Na2Rh in Fm-3m, at 3 GPa | CHGNet 0.3.0 (machine-learned potential) | volume: 23.1 Å³/atom